Computed values

According to LAK on r²SCAN geometries, an O atom (bonded to 3 Ga; 3.04 Å from the defect) at an O vacancy (charge 0; the missing O was bonded to 1 In and 3 Ga; nearest metals Ga at 1.6 Å, Ga at 1.7 Å, Ga at 2.3 Å, In at 2.7 Å and Ga at 3.2 Å) in In-Ga-O in the amorphous phase (In:Ga at. ratio 1:2) (remark: such values missed their lab check; a learned potential made the glass) has a ¹⁷O quadrupolar coupling constant C_Q of 5.21 MHz.
According to LAK on r²SCAN geometries, an O atom (bonded to 1 Ga and 2 Zn; 3.61 Å from the defect) at an O vacancy (charge +2; the missing O was bonded to 1 Ga and 3 Zn; nearest metals Ga at 2.2 Å, Zn at 2.7 Å, Zn at 2.8 Å, Zn at 2.8 Å and Zn at 3.1 Å) in Ga-Zn-O in the amorphous phase (Ga:Zn at. ratio 1:1) (remark: such values missed their lab check; a learned potential made the glass; includes a lasting rearrangement of the glass; the sign means little, as η is near 1) has a ¹⁷O quadrupolar coupling constant C_Q of -4.49 MHz.
At the r²SCAN level, an O atom (bonded to 2 Ga and 1 Zn at 1.81 to 1.96 Å) in Ga-Zn-O in the amorphous phase (Ga:Zn at. ratio 2:1) (sample 3, generated by quenching, no defect introduced) (remark: such values missed their lab check; a learned potential made the glass) shows a ¹⁷O quadrupolar coupling constant C_Q of 4.87 MHz and an asymmetry parameter of the nuclear quadrupole interaction of 0.36.
At the HSE06 on r²SCAN geometries level, an O atom (bonded to 2 In and 2 Zn; to 2 In and 3 Zn without the defect; 4.00 Å from the defect) at an O vacancy with one H 2.6 Å away (charge -1; as H on metal; the missing O was bonded to 2 In and 1 Zn; the metals nearest to the vacant site are Zn at 1.7 Å, In at 1.7 Å, In at 1.9 Å, In at 3.2 Å and Zn at 3.7 Å) in amorphous In-Zn oxide (In:Zn = 1:2) (remark: such values missed their lab check; a learned potential made the glass; metals trap two of the electrons, and in HSE06 such forms are almost never as stable as charge +1) shows a ¹⁷O quadrupolar coupling constant C_Q of 2.29 MHz.
According to r²SCAN, an O atom (bonded to 2 In and 2 Zn; 3.12 Å from the defect) at an O vacancy holding one H (charge +1; as H on metal; the missing O was bonded to 1 In, 1 Ga and 2 Zn; nearest metals Ga at 1.8 Å, Zn at 2.0 Å, In at 2.5 Å, Zn at 2.6 Å and Ga at 3.2 Å) in amorphous multicomponent oxide with In, Ga and Zn cations in a mole ratio of 1:1:4 (remark: such values missed their lab check; a learned potential made the glass; the sign means little, as η is near 1) has a ¹⁷O quadrupolar coupling constant C_Q of -2.45 MHz and an asymmetry parameter of the nuclear quadrupole interaction of 0.92.
According to r²SCAN, an O atom (bonded to 3 In; 3.18 Å from the defect) at interstitial H (charge -1; as H on metal; nearest metals Zn at 1.7 Å, In at 1.8 Å, Ga at 2.8 Å, In at 3.3 Å and In at 3.4 Å) in amorphous multicomponent oxide with In, Ga and Zn cations in a mole ratio of 4:1:1 (remark: such values missed their lab check; a learned potential made the glass; usually not the lowest form at this charge) has a ¹⁷O quadrupolar coupling constant C_Q of 5.48 MHz and an asymmetry parameter of the nuclear quadrupole interaction of 0.77.
According to r²SCAN, an O atom (bonded to 1 Ga and 2 Zn; 3.84 Å from the defect) at interstitial H (charge +1; as a hydroxyl; nearest metals Zn at 2.3 Å, Zn at 2.4 Å, Zn at 2.5 Å, Ga at 2.8 Å and Zn at 2.8 Å) in amorphous multicomponent oxide with In, Ga and Zn cations in a mole ratio of 1:3:6 (remark: such values missed their lab check; a learned potential made the glass) has a ¹⁷O quadrupolar coupling constant C_Q of -4.50 MHz and an asymmetry parameter of the nuclear quadrupole interaction of 0.88.
According to r²SCAN, an O atom (bonded to 2 In, 1 Ga and 1 Zn; 2.76 Å from the defect) at an O vacancy holding one H (charge -1; as H on metal; the missing O was bonded to 1 In, 1 Ga and 1 Zn; nearest metals In at 1.9 Å, Ga at 2.0 Å, Zn at 2.4 Å, In at 2.5 Å and Ga at 3.0 Å) in amorphous multicomponent oxide with In, Ga and Zn cations in a mole ratio of 3:2:1 (remark: such values missed their lab check; a learned potential made the glass; it may ionize in a larger cell; metals trap two of the electrons, and in HSE06 such forms are almost never as stable as charge +1; includes a lasting rearrangement of the glass) has a ¹⁷O quadrupolar coupling constant C_Q of -3.01 MHz and an asymmetry parameter of the nuclear quadrupole interaction of 0.59.
At the LAK on r²SCAN geometries level, an O atom (bonded to 1 In, 1 Ga and 1 Zn; 3.19 Å from the defect) at an O vacancy holding one H (charge +1; as H on metal; the missing O was bonded to 2 In and 1 Ga; nearest metals In at 2.0 Å, Ga at 2.0 Å, In at 2.1 Å, Ga at 3.2 Å and Zn at 3.6 Å) in amorphous In-Ga-Zn oxide (In:Ga:Zn = 2:1:2) (remark: such values missed their lab check; a learned potential made the glass; includes a lasting rearrangement of the glass; the sign means little, as η is near 1) shows a ¹⁷O quadrupolar coupling constant C_Q of 4.18 MHz.
According to HSE06 on r²SCAN geometries, an O atom (of a hydroxyl; neighbours Ga at 1.89 Å (which has 4 O), Ga at 2.11 Å (5 O); H at 0.971 Å; 0.97 Å from the defect) at interstitial H (charge +1; as a hydroxyl; nearest metals Ga at 2.4 Å, Ga at 2.5 Å, Ga at 3.2 Å, Ga at 3.2 Å and In at 3.5 Å) in amorphous multicomponent oxide with In, Ga and Zn cations in a mole ratio of 2:3:1 (remark: such values missed their lab check; a learned potential made the glass; includes a lasting rearrangement of the glass) has a ¹⁷O quadrupolar coupling constant C_Q of -5.91 MHz and an asymmetry parameter of the nuclear quadrupole interaction of 0.65.
According to LAK on r²SCAN geometries, an O atom (neighbours Ga at 1.90 Å (which has 4 O), Ga at 1.94 Å (4 O), Zn at 2.00 Å (4 O), Zn at 2.22 Å (4 O); 2.38 Å from the defect) at an O vacancy with one H 2.4 Å away (charge -1; as H on metal; the missing O was bonded to 3 Ga; the metals nearest to the vacant site are Ga at 1.5 Å, Ga at 1.7 Å, Ga at 2.1 Å, Ga at 3.1 Å and Zn at 3.4 Å) in Ga-Zn-O in the amorphous phase (Ga:Zn at. ratio 5:1) (remark: such values missed their lab check; a learned potential made the glass; metals trap two of the electrons) has a ¹⁷O quadrupolar coupling constant C_Q of 3.49 MHz and an asymmetry parameter of the nuclear quadrupole interaction of 0.52.
According to HSE06 on r²SCAN geometries, an O atom (bonded to 2 In and 1 Ga at 1.85 to 2.12 Å) in In-Ga-O in the amorphous phase (In:Ga at. ratio 2:1) (sample 5, generated by quenching, no defect introduced) (remark: such values missed their lab check; a learned potential made the glass) has a ¹⁷O quadrupolar coupling constant C_Q of 5.82 MHz.
At the r²SCAN level, an O atom (bonded to 2 Ga and 1 Zn; 3.74 Å from the defect) at an O vacancy with one H 2.4 Å away (charge -1; as H on metal; the missing O was bonded to 1 Ga and 3 Zn; the metals nearest to the vacant site are Zn at 1.6 Å, Ga at 1.8 Å, Zn at 2.0 Å, Zn at 2.5 Å and Zn at 3.5 Å) in Ga-Zn-O in the amorphous phase (Ga:Zn at. ratio 1:2) (remark: such values missed their lab check; a learned potential made the glass; metals trap two of the electrons, and in HSE06 such forms are almost never as stable as charge +1) shows a ¹⁷O quadrupolar coupling constant C_Q of 5.09 MHz and an asymmetry parameter of the nuclear quadrupole interaction of 0.43.
According to r²SCAN, an O atom (bonded to 2 In and 1 Ga; to 3 In and 1 Ga without the defect; 3.69 Å from the defect) at interstitial H (charge -1; as a hydroxyl; nearest metals Ga at 2.4 Å, Ga at 2.6 Å, Ga at 2.6 Å, In at 2.7 Å and In at 3.4 Å) in amorphous In-Ga oxide (In:Ga = 1:1) (remark: such values missed their lab check; a learned potential made the glass; metals trap two of the electrons, and in HSE06 such forms are almost never as stable as charge +1) has a ¹⁷O quadrupolar coupling constant C_Q of 5.58 MHz and an asymmetry parameter of the nuclear quadrupole interaction of 0.70.
According to HSE06 on r²SCAN geometries, an O atom (bonded to 4 In at 2.18 to 2.38 Å) in amorphous form of In$_2$O$_3$ (sample 5, generated by quenching, no defect introduced) (remark: such values missed their lab check; a learned potential made the glass) has a ¹⁷O quadrupolar coupling constant C_Q of 4.14 MHz.
At the HSE06 on r²SCAN geometries level, an O atom (bonded to 1 In, 1 Ga and 2 Zn; 3.43 Å from the defect) at an O vacancy holding one H (charge -1; as H on metal; the missing O was bonded to 2 In and 1 Zn; nearest metals In at 1.8 Å, In at 1.9 Å, Zn at 2.2 Å, Ga at 2.8 Å and Ga at 3.0 Å) in amorphous form of InGaZnO$_4$ (remark: such values missed their lab check; a learned potential made the glass; the structure isn't a minimum in HSE06; it may ionize in a larger cell; metals trap two of the electrons, and in HSE06 such forms are almost never as stable as charge +1) shows a ¹⁷O quadrupolar coupling constant C_Q of -2.03 MHz.
At the HSE06 on r²SCAN geometries level, an O atom (bonded to 2 In and 2 Zn; 3.93 Å from the defect) at interstitial H (charge -1; as a hydroxyl; nearest metals Ga at 2.3 Å, Ga at 2.3 Å, Zn at 2.8 Å, Zn at 3.0 Å and In at 3.0 Å) in amorphous multicomponent oxide with In, Ga and Zn cations in a mole ratio of 1:2:1 (remark: such values missed their lab check; a learned potential made the glass; metals trap two of the electrons, and in HSE06 such forms are almost never as stable as charge +1; includes a lasting rearrangement of the glass) shows a ¹⁷O quadrupolar coupling constant C_Q of 2.56 MHz.
According to HSE06 on r²SCAN geometries, an O atom (bonded to 2 In, 1 Ga and 1 Zn; 3.21 Å from the defect) at interstitial H (charge -1; as a hydroxyl; nearest metals Zn at 2.6 Å, In at 2.8 Å, Ga at 2.8 Å, In at 2.8 Å and Zn at 2.9 Å) in amorphous In-Ga-Zn oxide (In:Ga:Zn = 3:1:2) (remark: such values missed their lab check; a learned potential made the glass; it may ionize in a larger cell; metals trap two of the electrons, and in HSE06 such forms are almost never as stable as charge +1) has a ¹⁷O quadrupolar coupling constant C_Q of 3.74 MHz.
According to r²SCAN, an O atom (bonded to 1 In, 1 Ga and 1 Zn; 3.72 Å from the defect) at interstitial H (charge -1; as H on metal; nearest metals Ga at 1.8 Å, In at 2.1 Å, Ga at 2.5 Å, Zn at 2.6 Å and Ga at 2.6 Å) in amorphous multicomponent oxide with In, Ga and Zn cations in a mole ratio of 1:3:2 (remark: such values missed their lab check; a learned potential made the glass; usually not the lowest form at this charge) has a ¹⁷O quadrupolar coupling constant C_Q of 4.02 MHz and an asymmetry parameter of the nuclear quadrupole interaction of 0.74.
At the LAK on r²SCAN geometries level, an O atom (bonded to 1 Ga and 3 Zn; 3.72 Å from the defect) at interstitial H (charge -1; as a hydroxyl; nearest metals Zn at 2.5 Å, Zn at 2.5 Å, Zn at 3.3 Å, Zn at 3.4 Å and Zn at 3.6 Å) in amorphous Ga-Zn oxide (Ga:Zn = 1:5) (remark: such values missed their lab check; a learned potential made the glass; it may ionize in a larger cell; metals trap two of the electrons, and in HSE06 such forms are almost never as stable as charge +1) shows a ¹⁷O quadrupolar coupling constant C_Q of 2.12 MHz.
At the HSE06 on r²SCAN geometries level, an O atom (bonded to 3 In and 1 Zn; 3.31 Å from the defect) at an O vacancy holding one H (charge +1; as H on metal; the missing O was bonded to 2 Ga and 1 Zn; nearest metals Ga at 1.8 Å, Zn at 1.9 Å, Ga at 2.8 Å, Ga at 3.2 Å and In at 3.5 Å) in amorphous multicomponent oxide with In, Ga and Zn cations in a mole ratio of 10:1:1 (remark: such values missed their lab check; a learned potential made the glass) shows a ¹⁷O quadrupolar coupling constant C_Q of 1.58 MHz.
At the HSE06 on r²SCAN geometries level, an O atom (bonded to 3 Ga; 3.73 Å from the defect) at an O vacancy holding one H (charge -1; as H on metal; the missing O was bonded to 1 In, 1 Ga and 1 Zn; nearest metals Zn at 2.2 Å, Ga at 2.2 Å, In at 2.5 Å, Ga at 2.8 Å and Zn at 3.1 Å) in amorphous In-Ga-Zn oxide (In:Ga:Zn = 1:4:1) (remark: such values missed their lab check; a learned potential made the glass; it may ionize in a larger cell; metals trap two of the electrons, and in HSE06 such forms are almost never as stable as charge +1) shows a ¹⁷O quadrupolar coupling constant C_Q of 4.41 MHz.
According to r²SCAN, an O atom (bonded to 3 In and 1 Ga; 3.79 Å from the defect) at an O vacancy with one H 2.3 Å away (charge -1; as H on metal; the missing O was bonded to 3 In; the metals nearest to the vacant site are In at 1.3 Å, In at 2.0 Å, In at 2.5 Å, In at 3.7 Å and In at 3.8 Å) in In-Ga-O in the amorphous phase (In:Ga at. ratio 3:1) (remark: such values missed their lab check; a learned potential made the glass; the structure isn't a minimum in HSE06; it may ionize in a larger cell; metals trap two of the electrons, and in HSE06 such forms are almost never as stable as charge +1) has a ¹⁷O quadrupolar coupling constant C_Q of 2.66 MHz and an asymmetry parameter of the nuclear quadrupole interaction of 0.15.
At the r²SCAN level, an O atom (neighbours Ga at 1.82 Å (which has 4 O), Ga at 1.85 Å (4 O), Ga at 1.91 Å (4 O); 2.44 Å from the defect) at an O vacancy (charge +2; the missing O was bonded to 3 Ga; nearest metals Ga at 2.1 Å, Ga at 2.4 Å, Ga at 3.0 Å, Ga at 3.1 Å and Ga at 3.6 Å) in In-Ga-O in the amorphous phase (In:Ga at. ratio 1:5) (remark: such values missed their lab check; a learned potential made the glass; includes a lasting rearrangement of the glass) shows a ¹⁷O quadrupolar coupling constant C_Q of 5.87 MHz and an asymmetry parameter of the nuclear quadrupole interaction of 0.15.
According to LAK on r²SCAN geometries, an O atom (bonded to 4 Zn; 3.68 Å from the defect) at interstitial H (charge +1; as a hydroxyl; nearest metals Zn at 2.2 Å, Zn at 2.4 Å, Zn at 2.5 Å, Zn at 2.6 Å and Zn at 3.0 Å) in amorphous In-Zn oxide (In:Zn = 1:5) (remark: such values missed their lab check; a learned potential made the glass; includes a lasting rearrangement of the glass) has a ¹⁷O quadrupolar coupling constant C_Q of 3.96 MHz.
At the r²SCAN level, an O atom (bonded to 1 In, 1 Ga and 2 Zn; to 1 Ga and 2 Zn without the defect; 3.08 Å from the defect) at an O vacancy (charge 0; the missing O was bonded to 1 Ga and 2 Zn; nearest metals Ga at 1.4 Å, Zn at 1.5 Å, Zn at 2.1 Å, Zn at 3.1 Å and In at 3.5 Å) in amorphous multicomponent oxide with In, Ga and Zn cations in a mole ratio of 2:1:3 (remark: such values missed their lab check; a learned potential made the glass) shows a ¹⁷O quadrupolar coupling constant C_Q of 3.52 MHz and an asymmetry parameter of the nuclear quadrupole interaction of 0.37.
According to r²SCAN, an O atom (bonded to 1 In, 1 Ga and 1 Zn at 1.85 to 2.21 Å) in amorphous multicomponent oxide with In, Ga and Zn cations in a mole ratio of 2:1:1 (sample 8, generated by quenching, no defect introduced) (remark: such values missed their lab check; a learned potential made the glass) has a ¹⁷O quadrupolar coupling constant C_Q of 2.33 MHz and an asymmetry parameter of the nuclear quadrupole interaction of 0.45.
According to LAK on r²SCAN geometries, an O atom (bonded to 1 In and 3 Zn; 3.70 Å from the defect) at interstitial H (charge -1; as a hydroxyl; nearest metals Zn at 2.5 Å, In at 2.6 Å, In at 2.6 Å, In at 2.7 Å and In at 3.1 Å) in amorphous In-Zn oxide (In:Zn = 5:1) (remark: such values missed their lab check; a learned potential made the glass; it may ionize in a larger cell; metals trap two of the electrons, and in HSE06 such forms are almost never as stable as charge +1; includes a lasting rearrangement of the glass) has a ¹⁷O quadrupolar coupling constant C_Q of -1.29 MHz.
According to LAK on r²SCAN geometries, an O atom (bonded to 3 In; 3.00 Å from the defect) (the lower in coupling of 2 such) at an O vacancy (charge +2; the missing O was bonded to 3 In and 1 Zn; nearest metals Zn at 2.0 Å, In at 2.4 Å, In at 2.5 Å, In at 2.6 Å and In at 3.3 Å) in In-Zn-O in the amorphous phase (In:Zn at. ratio 2:1) (remark: such values missed their lab check; a learned potential made the glass) has a ¹⁷O quadrupolar coupling constant C_Q of -3.93 MHz.
According to LAK on r²SCAN geometries, an O atom (bonded to 3 Ga; 2.83 Å from the defect) at an O vacancy (charge 0; the missing O was bonded to 3 Ga; nearest metals Ga at 1.4 Å, Ga at 1.7 Å, Ga at 2.5 Å, Ga at 3.3 Å and Ga at 3.4 Å) in amorphous form of Ga$_2$O$_3$ (remark: such values missed their lab check; a learned potential made the glass) has a ¹⁷O quadrupolar coupling constant C_Q of 6.29 MHz.